intermetallic SrNiAuZn2 (#63) / HSE06 / theoretical electronic band gap 0.00 eV
barium magnesium bismuth oxide (Ba2Mg2Bi2O) (#194) / PBEsol (remark: without LO-TO splitting) / maximum zone-center phonon frequency (no LO-TO splitting) 633 1/cm
LaRh2AsP (#107) / SevenNet-0 (machine-learned potential) (remark: doubtful: it relaxed to a cell whose proportions differ from the given one's by over 8%) / lowest zone-centre optic mode frequency (negative when imaginary) 47.45 1/cm
Mg8Sn3Ge (Pm-3m) / PET-OMAD-S (machine-learned potential) / incompressibility 40 GPa
Ti2SiGe3 (Amm2) / PBEsol / theoretical electronic band gap 0.00 eV
InGa3P2As2 (#160) / PBEsol / ΔEf -0.28 eV/atom
ZnAgAsO4 (#63) / PBEsol (remark: doubtful) / average high-frequency dielectric constant 4.807 / zero-frequency electronic refractive index (directional average) 2.192
YSc2InN4 (P4/mmm), +1% biaxial strain in the (001) plane / PBEsol on HSE06 bands + spin-orbit coupling (remark: doubtful) / electron mobility (directional average, 300 K) 1095 cm² V⁻¹ s⁻¹ / electron mobility μn (avg. in strained plane, T = 300 K) 1100 cm² V⁻¹ s⁻¹ / electron drift mobility at 300 K, perpendicular to the strain plane 1083 cm² V⁻¹ s⁻¹ / Tr(μh)/3 at T = 300 K 124.6 cm² V⁻¹ s⁻¹ / in-plane averaged hole mobility μh (strained plane, T = 300 K) 114.0 cm² V⁻¹ s⁻¹ / component of the hole mobility tensor normal to the strained plane at 300 K 145.9 cm² V⁻¹ s⁻¹
intermetallic TaAu2 (#11) / HSE06 / density of states within about 0.4 eV of the Fermi energy 0.412 states/eV per atom
InAuCu2Sn8 (I4/mmm) / N12 / density of states within about 0.4 eV of the Fermi energy 0.433 states/eV per atom
ordered Hg0.75Zn0.25Se (#121) / HISS / theoretical electronic band gap 0.74 eV
SiS2 (Pna21), -0.75% biaxial strain in the (001) plane / SCAN+rVV10 / E_strain 0.927 meV atom⁻¹ / avg. in-plane stress (+ = tension) -0.816 GPa